DFT results

[PBEsol] rutile TiO2 with 2 In for Ti and 1 O vacancy in 24 formula units, lowest arrangement found, stress-free, space group P1, the ideal rutile cell's axes a ≤ b (remark: the same calculation in r2SCAN+rVV10 missed its lab check; the rutile cell can't hold a distortion that may lower it; the cell is polar, so this may be a frozen ferroelectric's response; undoped rutile TiO2 comes out much too soft): frequency of the soft mode polarized along a = 29 cm⁻¹, frequency of the soft mode polarized along b = 29 cm⁻¹, soft-mode frequency ω_s in the c direction = 29 cm⁻¹, soft-mode fraction of the ionic dielectric constant along a = 0.41, fraction of the b-axis ionic permittivity due to the soft mode = 0.36, soft-mode fraction of the ionic dielectric constant along c = 0.55
[rev-vdW-DF2] Hf in place of one Ti atom 3.1 Å below the Si/Ti-terminated TiSi(210) surface, axes b < c < a: height of Hf relative to the top atomic plane of the clean surface = -3.12 Å, Hf displacement from the ideal lattice site = 0.03 Å, closest hafnium–silicon contact distance = 2.63 Å, closest hafnium–titanium contact distance = 3.03 Å, net charge on hafnium (Bader partitioning) = 1.14 e, maximum relaxation distance of any host atom = 0.08 Å
[r2SCAN on HSE06 geometries] α-aluminum oxide [R-3c], substitutional yttrium impurity at the aluminum site paired with a substitutional zirconium impurity at the aluminum site (Y(Al)–Zr(Al)), charge -1, spin 1, about C1 symmetry, nucleus: Al with 6 O at 1.73 to 2.05 Å, 3.64 Å from the atom with the most spin: ²⁷Al quadrupolar coupling constant = -10.7 MHz, integrated spin magnetization in the atom's Voronoi volume = 0.004 electrons
[r2SCAN] tungsten carbide [P-6m2], WC structure, (11-20) biaxial tension, equal in-plane strains, zero out-of-plane normal stress (remark: past the first instability in r2SCAN): perpendicular strain ε_⊥ at an in-plane biaxial strain of 12% = -4.2 %, perpendicular strain ε_⊥ at an in-plane biaxial strain of 14% = -4.7 %, perpendicular strain ε_⊥ at an in-plane biaxial strain of 16% = -5.2 %, perpendicular strain ε_⊥ at an in-plane biaxial strain of 18% = -6.1 %
[r2SCAN-D4//ωB97X-D3(BJ)] SeCl⁺ + NiPr2 + 2e⁻ channel in electron ionization of gas-phase SeCl(NiPr2) (remark: not checked against measurements): thermodynamic threshold energy at 0 K = 11.42 eV
[HSE06] monoclinic gallium(III) oxide, substitutional lithium impurity at the gallium site paired with a substitutional zirconium impurity at the gallium site (Li(Ga)–Zr(Ga)), charge 0, spin 1/2, on the Ga site with 4 O at a mean 1.84 Å and the Ga site with 6 O at a mean 2.00 Å, about C1 symmetry, nucleus: Ga with 6 O at 1.92 to 2.07 Å, 2.0 Å from the atom with the most spin (remark: the sign means little, as η is near 1): C_Q(⁶⁹Ga) = 9.08 MHz, η_EFG = 0.99
[TASK on r2SCAN+rVV10 geometries] Ru/o-HfO2/Ru stack in short circuit ((111)-oriented Pca2_1 film, (0001)-oriented metal), 6 cation planes thick, hcp Ru strained to fit the film, abrupt single-domain model, polarization counted from cubic fluorite, with 1/2 F added for each outermost cation at its top interface, polarized away from the top interface (remark: not checked against measurements): internal electric field along the film normal (positive along the polarization) = -1.6 MV/cm
[HSE06] rutile tin dioxide, ruthenium at an interstitial site (Ru(i)), lowest-energy structure on the migration pathway (remark: a rival form or path lies close; not checked against measurements): Ω_rel for q = +2 with E_F at the valence-band maximum = 10.4 Å³, ΔV_rel (q = +2, E_F = E_C) = 28.1 Å³